r2SCAN+rVV10 predicts that K2CdI2F2 [No. 139] (remark: without LO-TO splitting) has a top zone-centre optical mode of 292 cm-1.

DFT (r2SCAN) gives Lu2RhIr [No. 123] a theoretical E_g of 0.00 eV.

anisotropic Eliashberg theory in PBEsol gives A15 Mo3Si [Pm-3n] a superconducting critical temperature T_c (anisotropic Migdal–Eliashberg) of 0.6 K. As measured, it has a superconducting temperature of 1.3 K.

DFT (r2SCAN) gives LiYRuH6 [No. 216] a hydrostatic charge constant (d_h) of 0.0 pC/N, a maximum shear piezoelectric coefficient of 6.4 pC/N and a largest squared coupling factor of the thickness-shear mode of 1.6 %.

r2SCAN+rVV10 predicts that Pt2Be3 [No. 139] has a ρ_calc of 12.96 g/cm³, a decomposition energy (negative if stable) of 36 meV/atom, an atomisation energy per atom of 5.43 eV per atom and a DOS(E_F) of 0.37 per eV per atom.

Boltzmann equation in PET-MAD, on a structure that the potential relaxed and DFT didn't predicts that NaAg2SbO4 [No. 13] (temperature: 300) has a coherence (tunnelling) conductivity normalised to total κ_L at room temperature (BTE, MLIP force constants) of 24 %, a 4ph share of the total scattering rate of heat-carrying phonons at room temperature (phonon BTE with an ML potential) of 12 % and a phonon mean free path at 50% cumulative lattice thermal conductivity at room temperature (BTE, machine-learning potential) of 1.8 nm.

DFT-PBEsol predicts that Sc3Zr [No. 194] has a degree of current spin polarization (negative when minority-spin dominated) of 0.0 % and an ω_p,max/ω_p,mid of 1.7.

r2SCAN+rVV10 gives IrTeI [No. 156] a magnetic moment per atom of 0.00 μB per atom.

r2SCAN+rVV10 predicts that scheelite LuVO4 has a magnetic moment per atom of 0.00 μB per atom.

r2SCAN+rVV10 gives Na2ZnBr4 [Pmn21] a magnetic moment per atom of 0.00 μB per atom.

DFT-PBE predicts that MgPt4Al4 [No. 139] has a magnetic moment per atom of 0.00 μB per atom.

phonons alone in r2SCAN, at 300 K predicts that Zr3SiC2 [No. 194] has an electron mean free path λ at room temperature (r2SCAN) of 5.7 nm.